At the revTPSS level, LaYRu₆Si₄ in P6/mmm (remark: doubtful: it includes the strain energy of another functional's geometry) shows an enthalpy of mixing ΔH_mix from the P6/mmm end members YRu₃Si₂ and LaRu₃Si₂ of 6.574 meV/atom.